First-principles data

[LAK with a full core hole on r²SCAN geometries] amorphous InGaZnO4 of low density (4.75 g/cm³), O atom (neighbours Ga at 1.88 Å (which has 4 O), Ga at 1.91 Å (4 O), In at 2.29 Å (5 O); 2.28 Å from the defect) at an O vacancy (charge +2; the missing O was bonded to 2 In and 1 Ga; nearest metals In at 1.9 Å, In at 2.5 Å, Ga at 2.7 Å, Ga at 3.4 Å and In at 3.8 Å), 1 eV broadening, energy scale calibrated to ZnO's measured peak (remark: such values missed their lab check; a learned potential made the glass): O K-edge onset energy (σ = 0.25 Mb) = 531.55 eV, O K-edge XAS centroid (528–548 eV) = 538.05 eV, photon energy of the 1st of 3 absorption maxima at the oxygen K edge = 532.6 eV, position of the 2nd of 3 oxygen K-edge absorption peaks = 534.3 eV, position of the 3rd of 3 oxygen K-edge X-ray absorption peaks = 537.7 eV
[r²SCAN+rVV10] hexagonal BN, one layer thick, reaction ZnEt2 → ZnEt* + Et* (dissociative adsorption), calculated in a cell of 1.35 square nanometers (remark: this method missed its lab check on barriers): energy barrier relative to the adsorbed reactants = 1.40 eV, transition-state energy relative to the separated reactants = 0.91 eV, reverse activation barrier Ea,r = 0.10 eV, overall energy barrier (largest rise from any state to a subsequent one) = 1.40 eV
[CCSD(T)//ωB97X-D3(BJ)] gas-phase dissociation TaMeCl4 → TaCl4 + CH3 (remark: not checked against measurements): bond dissociation energy at 0 K = 2.33 eV
[PBEsol on HSE06 geometries] bixbyite In₂O₃ (Ia3̄), Ag_In, charge +1, spin 1/2, on the In site with 6 O at a mean 2.18 Å, about Ci symmetry, nucleus: In with 6 O at 2.12 to 2.26 Å, 3.37 Å from the atom with the most spin, mean of 2 alike (remark: the sign means little, as η is near 1): e²Qq/h of ¹¹⁵In = 87.5 MHz
[HSE06] cubic Y2O3 (Ia-3), N on O's site next to a vacancy of Y, charge +1, spin 1/2, on the Y site with 6 O at a mean 2.28 Å, about C1 symmetry, nucleus: Y with 6 O at 2.16 to 2.80 Å, 3.72 Å from the atom with the most spin: net unpaired spin inside the atomic Voronoi polyhedron = 0.002 electrons, atomic p spin population ρp (PAW sphere) = 0.001 electrons, integrated d spin density inside the atomic PAW sphere = 0.001 electrons
[r²SCAN on r²SCAN+rVV10 geometries] bare (111)-oriented copper surface, intact adsorbed Hf(OtBu)4, at a coverage of 0.67/nm²: electron work function (EWF) with adsorbate = 3.72 eV
[CCSD(T)//ωB97X-D3(BJ)] gas-phase dissociative electron attachment e⁻ + AlMe2(NHtBu) → AlMe2 + NHtBu⁻ (remark: not checked against measurements): 0 K thermochemical threshold energy = 3.63 eV
[ωB97M-V/SMD//B3LYP-D4] intermediate in the aqueous cleavage of the Ge-Ge bond of Ge(SiH3)2(OH)-GeH3 (a cluster model of SiGe) by HF2⁻, 3 further explicit waters, etchant at 1 mol/L, direct path with no adduct; at this point: with the bond broken and a new group on the center: Wiberg bond index of the Ge–Ge bond to the leaving group = 0.05, IAO charge on the central Ge atom = 0.86 e, IAO partial charge of the leaving germanium atom = -0.33 e, Wiberg bond order of the new Ge–F bond = 0.54
[HSE06] a P vacancy near the interface of pseudomorphic In0.5Ga0.5As on InP(001), 2.3 Å into the InP from interface 1, at a site bonded to 4 In (remark: one site in one model; one charge is only metastable; this method missed its lab check; includes rebonding): ε_vert(+2→+1) − E_VBM(In₀.₅Ga₀.₅As) = 0.24 eV, reorganization energy in the final charge state, q = +2 → +1 = 0.72 eV, configuration coordinate displacement ΔQ for the +2/+1 transition = 11.9 amu^½ Å
[rev-vdW-DF2] α-cristobalite SiO₂(101) with a single-silanol density of 4.9 nm⁻², band of the Hf-O stretch of OH bonded to Hf (mixed with the motion of the slab's own bonds; the highest in wavenumber of 3 such; one mode per cell) at the reacting site before the step Hf-O-H* + ZnEt2 → Hf-O-ZnEt* + C2H6 (earlier: HfCl4 binds at O-H and loses Cl as HCl, then H2O replaces the grafted group's Cl with OH, releasing HCl (three times)), cell covering 1.6 square nanometres (remark: not checked against measurements; less sure, as it couples to atoms that were held): infrared intensity per cell for polarization perpendicular to the surface = 87 km/mol
[RPBE//r²SCAN+rVV10] (001) SnF₄ surface, ligand transfer F* + Hhfac → hfac* + HF, which hands hfac to a top Sn atom (originally bonded to 6 F), simulation cell with a 1.65 nm² cross-section parallel to the surface (remark: not checked against measurements): energy of the lowest-energy bound state located relative to the separated reactants = 0.17 eV, energy change from the most tightly bound state found to the separated products = 0.85 eV
[LAK with a full core hole on r²SCAN geometries] amorphous Ga-Zn oxide (Ga:Zn = 1:1), O atom (neighbours Ga at 1.82 Å (which has 4 O), Zn at 1.91 Å (4 O), Zn at 2.04 Å (4 O)), defect-free, quenched sample 7, 1 eV broadening, energy scale calibrated to ZnO's measured peak (remark: not checked against measurements; a learned potential made the glass): O K-edge XAS peak cross-section (1st of 3 peaks) = 0.90 Mb, oxygen K-edge photoabsorption cross section at peak 2 of 3 = 1.09 Mb, photoabsorption cross-section σ at the 3rd of 3 O K-edge peaks = 0.41 Mb
[LAK on r²SCAN geometries] amorphous In-Ga-Zn oxide (In:Ga:Zn = 1:3:2), Ga atom (bonded to 4 O; 3.85 Å from the defect) at interstitial H (charge +1; as a hydroxyl; nearest metals Zn at 2.4 Å, In at 2.5 Å, Zn at 2.6 Å, Ga at 2.8 Å and Zn at 3.5 Å) (remark: such values missed their lab check; a learned potential made the glass): ⁷¹Ga QCC (C_Q) = 20.3 MHz
[HSE06] Si vacancy near the Si₃N₄/Si(001) interface, d = 1.2 Å into Si from interface 1, site coordinated by 2 N and 2 Si atoms (remark: one site in one model; the defect moves or rebonds away from this site; includes a wider rearrangement of the stack; its rebonding leaves an atom further out short of a bond; this method missed its lab check): Fermi energy relative to the Si VBM at which charge states 0 and -1 are equally stable = 1.00 eV, separation of the Si conduction-band bottom from the 0/-1 charge-state transition level, E_CBM − ε = 0.13 eV, defect level (0/-1) above EV of a-Si₃N₄ = 2.51 eV, CTL (0/-1) depth below the a-Si₃N₄ CBM = 1.93 eV
[r²SCAN on r²SCAN+rVV10 geometries] OH-terminated amorphous HfO₂ (6.7 OH nm⁻²), Cl atom (bonded to Al; accepting an H bond from O) of intact adsorbed AlMeCl2, at a coverage of 0.84/nm² (remark: one small patch, and a learned potential made the glass; partly dissociated, with a bond stretched by over 18%): Q_Bader of Cl (ground state) = -0.82 e, QTAIM charge of Cl in the presence of the core hole, including the hole's charge = -0.01 e, extra electrons in the adsorbate's Bader volumes with the core hole relative to the ground state (overestimate of charge transfer) = 0.14
[HSE06 on r²SCAN geometries] amorphous multicomponent oxide with In, Ga and Zn cations in a mole ratio of 1:4:1, In atom (bonded to 6 O; 3.59 Å from the defect) at interstitial H (charge -1; as a hydroxyl; nearest metals Ga at 2.5 Å, In at 2.7 Å, In at 2.8 Å, In at 3.2 Å and Ga at 3.2 Å) (remark: such values missed their lab check, which had only other elements; a learned potential made the glass; metals trap two of the electrons, and in HSE06 such forms are almost never as stable as charge +1): ¹¹⁵In NQCC (C_Q) = -190 MHz
[TASK on r²SCAN+rVV10 geometries] Zr-doped 2H-MoS₂ (P63/mmc, 12.5% of Mo sites substituted, 2.3×10²¹ cm⁻³), layered bulk, periodic dopants (q = 0), undoped r2SCAN+rVV10 cell, w/o SOC (remark: not checked against measurements): distance of EF below the VB edge (undoped host, equal number of holes, jellium countercharge) = 0.913 eV
[r²SCAN+rVV10] a free-standing (0001) film of 6 cation layers cut from wurtzite (P63mc) ZnO, 2×2 cell, with 3 × (NH2⁻ added on the positive face and H⁺ added on the negative face) per 36 Å² cell (remark: not checked against measurements; the relaxation didn't fully converge; includes the effect of the field from its faces' net charge): surface excess stress per side of the slab, parallel to the 6.46 Å cell axis (negative if compressive) = 2.21 N/m, half the slab's total excess 2D stress perpendicular to the 6.46 Å lattice vector (tensile positive) = 2.21 N/m, abs. excess shear stress (per face, along the 6.46 Å cell axis) = 0.00 N/m
[r²SCAN on r²SCAN+rVV10 geometries] clean GaAs(110), surface As atom (bonded to 3 Ga, and to Si of the adsorbate; 0.3 Å below the adsorbate-free surface's top heavy atom) beside the adsorbed product of the step SiH3(NiPr2) → SiH3* + NiPr2*, at a coverage of 0.74/nm² (remark: the product may have lower forms): Q_Bader of As (ground state) = -0.92 e, QTAIM charge of As in the presence of the core hole, including the hole's charge = -0.94 e
[r²SCAN+rVV10] gadolinium and silicon co-doped monoclinic Hf₀.₅Zr₀.₅O₂ (P21/c) on 12.5% and 6.25% of cation sites respectively, with 3.12% of O sites vacant for charge compensation, 0 GPa, Hf₁₃Zr₁₃Gd₄Si₂O₆₂ quasirandom supercell, single configuration: mean static dielectric constant at fixed strain = 17.7, minimum principal static dielectric constant (clamped, constant strain) = 15.5, intermediate principal value of the clamped static dielectric tensor = 18.4, maximum principal static dielectric constant, strain-clamped = 19.3
[rev-vdW-DF2] gaseous Mg(C5Me5)(C2H12B2N)(thf) (C2H12B2N has SMILES [BH3-][N+]([BH3-])(C)C), from the crystal with space group P21/c, 4 formula units per primitive cell: dipole moment μ = 5.32 D, lowest vibrational frequency in the harmonic approximation = 18 cm^-1, average Mg–O bond length = 2.162 angstrom, average Mg–C bond length = 2.372 angstrom, average Mg–B bond length = 2.479 angstrom
[PBEsol on r²SCAN geometries] V2N (P-31m), dissolved Ga, rich limits set by the pure elements or spontaneous vacancies, ignoring other compounds (remark: not checked against measurements): V-rich equilibrium activation enthalpy of interstitial diffusion, with its most stable site as the zero of energy = 3.97 eV, N-rich equilibrium activation enthalpy of interstitial diffusion, with its most stable site as the zero of energy = 5.65 eV
[r2SCAN] InP (F-43m), Cu on In's site at the In core of the Lomer edge dislocation, Burgers vector 1/2⟨110⟩, line along ⟨110⟩, glide plane (001), core structure: 5/7 ring, one defect per 16.7 Å of line (remark: not checked against measurements; the crystal between the cell's cores is strongly sheared): Fermi level above the bulk VBM at which the defect in the bulk changes between charge states 0 and -1 = 0.20 eV, Fermi level above the bulk VBM at which the defect in the bulk changes between charge states -1 and -2 = 0.51 eV
[LAK on r²SCAN geometries] amorphous In-Ga-Zn oxide (In:Ga:Zn = 3:2:1), Ga atom (bonded to 4 O; 2.84 Å from the defect) at an O vacancy holding one H (charge -1; as H on metal; the missing O was bonded to 1 In, 1 Ga and 1 Zn; nearest metals In at 1.9 Å, Ga at 2.0 Å, Zn at 2.4 Å, In at 2.5 Å and Ga at 3.0 Å) (remark: such values missed their lab check; a learned potential made the glass; it may ionize in a larger cell; metals trap two of the electrons, and in HSE06 such forms are almost never as stable as charge +1; includes a lasting rearrangement of the glass; the sign means little, as η is near 1): ⁷¹Ga QCC (C_Q) = -15.7 MHz